Computed values

Q: What does r²SCAN, Reuss's bound at 300 K give for filled skutterudite ThFe4P12?
A: The bulk modulus in the Reuss approximation at T = 300 K from the r2SCAN meta-GGA is 165.4 GPa.

Task: estimate the r²SCAN, Reuss's bound at 300 K result for SrPt3Al2 (#191).
Answer: bulk modulus in the Reuss approximation at T = 300 K from the r2SCAN meta-GGA 132 GPa

Task: estimate the r²SCAN, Reuss's bound at 300 K result for YPtIn (P-62m).
Answer: bulk modulus in the Reuss approximation at T = 300 K from the r2SCAN meta-GGA 103.9 GPa

Task: estimate the r²SCAN+rVV10, Reuss's bound at 300 K result for K3Zn2F7 (I4/mmm).
Answer: bulk modulus in the Reuss approximation at T = 300 K from the r2SCAN meta-GGA 60.4 GPa